We ran r2SCAN-D4//ωB97X-D3(BJ) on gas-phase ligand exchange between WO₂Cl₂ and GeH₄ to form WH(O)₂Cl and GeH₃Cl (remark: not checked against measurements) and found that its reaction enthalpy at 298 K is 73.1 kJ/mol. We ran ωB97M-V//ωB97X-D3(BJ) on the reaction Cu(acac) + CH₃CH₂I → Cu(C₂H₅)(acac)I in the gas phase (acac: acetylacetonate) (remark: this method missed its lab check on transition metals' reaction enthalpies) and found that its reaction enthalpy at 298 K is -47.3 kJ/mol, its Gibbs energy of reaction at 100 °C and 1 bar is 16.6 kJ/mol, its Gibbs energy of reaction at 200 °C and 1 bar is 34.5 kJ/mol, its Gibbs energy of reaction at 300 °C and 1 bar is 52.3 kJ/mol and its Gibbs energy of reaction at 400 °C and 1 bar is 70.0 kJ/mol. When the Rh(CO)₄ + HBr abstraction channel of the gas-phase Br + RhH(CO)₄ reaction is calculated with ωB97M-V//ωB97X-D3(BJ) (remark: this method missed its lab check on transition metals' reaction enthalpies), the reaction enthalpy at 298 K is -70.1 kJ/mol, the Gibbs energy of reaction at 100 °C and 1 bar is -81.0 kJ/mol, the Gibbs energy of reaction at 200 °C and 1 bar is -83.8 kJ/mol, the Gibbs energy of reaction at 300 °C and 1 bar is -86.5 kJ/mol and the Gibbs energy of reaction at 400 °C and 1 bar is -89.2 kJ/mol. When gas-phase ligand exchange between SnCl₂ and AlH(CH₃)₂ to form SnHCl and Al(CH₃)₂Cl is calculated with r2SCAN-D4//ωB97X-D3(BJ) (remark: not checked against measurements), the reaction enthalpy at 298 K is -21.8 kJ/mol. When the gas-phase oxidative addition RuH2(PF3)3 + SiH4 → RuH3(SiH3)(PF3)3 is calculated with PBE0-D3(BJ)//ωB97X-D3(BJ) (remark: the same calculation in ωB97M-V missed its lab check on transition metals' reaction enthalpies; an atom bridges the metal and another atom in the product; the path may end in a higher isomer of the product), the reaction enthalpy at 298 K is -115.2 kJ/mol. When gas-phase ligand exchange between HfH₂F₂ and BH₃ to form HfH₃F and BH₂F is calculated with PW6B95-D3(BJ)//ωB97X-D3(BJ) (remark: not checked against measurements), the reaction enthalpy at 298 K is 89.6 kJ/mol. We ran CCSD(T)//ωB97X-D3(BJ) on the gas-phase oxidative addition of HF to Ru(CO)₃ to form RuHF(CO)₃ (remark: the same calculation in ωB97M-V missed its lab check on transition metals' reaction enthalpies) and found that its reaction enthalpy at 298 K is -136.2 kJ/mol. When the gas-phase protolysis TiCpCl3 + CH3OH → Ti(CH3O)Cl3 + CpH is calculated with PBE0-D3(BJ)//ωB97X-D3(BJ) (remark: the same calculation in ωB97M-V missed its lab check on transition metals' reaction enthalpies), the reaction enthalpy at 298 K is 14.8 kJ/mol. When the gas-phase reaction cyclo[CH2CH2CHCHCHCHCHCH] → cyclo[CH2CHCHCHCHCHCHCH] + H is calculated with ωB97M(2)//PBE0-D3(BJ), the reaction enthalpy at 298 K is 246.0 kJ/mol. We ran PW6B95-D3(BJ)//ωB97X-D3(BJ) on the gas-phase abstraction Ti(N(CH3)2)3Cp + CH3 → Ti(CH3NCH2)(N(CH3)2)2Cp + CH4 (remark: the same calculation in ωB97M-V missed its lab check on transition metals' reaction enthalpies) and found that its reaction enthalpy at 298 K is -110.9 kJ/mol. We ran PW6B95-D3(BJ)//ωB97X-D3(BJ) on Al(CH₃)₃ + (CH₃)₂NNH₂ → Al(CH₃N(CH₃)NH)(CH₃)₂ + CH₄ (protonolysis, gas phase) and found that its reaction enthalpy at 298 K is -111.7 kJ/mol. When the gas-phase reaction Ti(N(CH3)2)4 + Si(NH2)4 → Ti(N(CH3)2)3(NH2) + Si(NH2)3(N(CH3)2) (second reactant: a molecular model of an amino group; surface modeled: silicon nitride) is calculated with PW6B95-D3(BJ)//ωB97X-D3(BJ) (remark: not checked against measurements), the reaction enthalpy at 298 K is 15.1 kJ/mol. We ran PBE0-D3(BJ)//ωB97X-D3(BJ) on the reaction of Co(CH₂CHCH₂)(CO)₃ with H₂O₂ to form Co(OOH)(CO)₃ and CH₃CHCH₂ in the gas phase (remark: the same calculation in ωB97M-V missed its lab check on transition metals' reaction enthalpies) and found that its reaction enthalpy at 298 K is 27.5 kJ/mol. We ran ωB97M-V//ωB97X-D3(BJ) on the reaction of Si(CH₃)(OH)₃ with H₂O to form Si(OH)₄ and CH₄ in the gas phase and found that its reaction enthalpy at 298 K is -112.6 kJ/mol, its Gibbs energy of reaction at 100 °C and 1 bar is -101.3 kJ/mol, its Gibbs energy of reaction at 200 °C and 1 bar is -98.4 kJ/mol, its Gibbs energy of reaction at 300 °C and 1 bar is -95.4 kJ/mol and its Gibbs energy of reaction at 400 °C and 1 bar is -92.4 kJ/mol. We ran CCSD(T)//ωB97X-D3(BJ) on the reaction of GeCl₃F with HF to form GeCl₂F₂ and HCl in the gas phase and found that its reaction enthalpy at 298 K is 3.5 kJ/mol. When the gas-phase oxidative addition Cu(acac) + HI → CuH(acac)I (acac: acetylacetonate) is calculated with PW6B95-D3(BJ)//ωB97X-D3(BJ) (remark: the same calculation in ωB97M-V missed its lab check on transition metals' reaction enthalpies; a species has a lower, rearranged form; a species is a high-lying triplet, not what would really form), the reaction enthalpy at 298 K is 77.1 kJ/mol. When gas-phase ligand exchange between WOF₄ and SiH(CH₃)₃ to form WH(O)F₃ and SiF(CH₃)₃ is calculated with ωB97M-V//ωB97X-D3(BJ) (remark: not checked against measurements), the reaction enthalpy at 298 K is -24.9 kJ/mol, the Gibbs energy of reaction at 100 °C and 1 bar is -31.1 kJ/mol, the Gibbs energy of reaction at 200 °C and 1 bar is -32.8 kJ/mol, the Gibbs energy of reaction at 300 °C and 1 bar is -34.5 kJ/mol and the Gibbs energy of reaction at 400 °C and 1 bar is -36.2 kJ/mol. When the gas-phase oxidative addition Rh(EtCp) + Cl2 → Rh(EtCp)Cl2 is calculated with CCSD(T)//ωB97X-D3(BJ) (remark: the same calculation in ωB97M-V missed its lab check on transition metals' reaction enthalpies), the reaction enthalpy at 298 K is -482.3 kJ/mol. When RhCl₃ + (CH₃)₃CNH₂ → Rh((CH₃)₃CNH)Cl₂ + HCl (protonolysis, gas phase) is calculated with PW6B95-D3(BJ)//ωB97X-D3(BJ) (remark: the same calculation in ωB97M-V missed its lab check on transition metals' reaction enthalpies; a ground state's spin is unsure), the reaction enthalpy at 298 K is -24.9 kJ/mol. We ran ωB97M-V//ωB97X-D3(BJ) on the gas-phase oxidative addition Ir(acac)(CO) + GeH4 → IrH(GeH3)(acac)(CO) (acac: acetylacetonate) (remark: this method missed its lab check on transition metals' reaction enthalpies) and found that its reaction enthalpy at 298 K is -234.1 kJ/mol, its Gibbs energy of reaction at 100 °C and 1 bar is -181.3 kJ/mol, its Gibbs energy of reaction at 200 °C and 1 bar is -166.5 kJ/mol, its Gibbs energy of reaction at 300 °C and 1 bar is -151.9 kJ/mol and its Gibbs energy of reaction at 400 °C and 1 bar is -137.3 kJ/mol. We ran PBE0-D3(BJ)//ωB97X-D3(BJ) on the gas-phase protolysis CrO2Cl2 + N2H4 → CrO2(NH2NH)Cl + HCl (remark: the same calculation in ωB97M-V missed its lab check on transition metals' reaction enthalpies) and found that its reaction enthalpy at 298 K is -9.6 kJ/mol. When the gas-phase protolysis Sb(N(CH3)2)3 + HCl → Sb(N(CH3)2)2Cl + HN(CH3)2 is calculated with PBE0-D3(BJ)//ωB97X-D3(BJ), the reaction enthalpy at 298 K is -85.5 kJ/mol. When gas-phase ligand exchange between InF₃ and SiH₂Cl₂ to form InHF₂ and SiHCl₂F is calculated with PW6B95-D3(BJ)//ωB97X-D3(BJ) (remark: not checked against measurements), the reaction enthalpy at 298 K is -128.5 kJ/mol. When SiCl₂(CH₃)(N(CH₃)₂)(g) + HCl(g) → SiCl₃N(CH₃)₂(g) + CH₄(g) is calculated with CCSD(T)//ωB97X-D3(BJ), the reaction enthalpy at 298 K is -81.1 kJ/mol.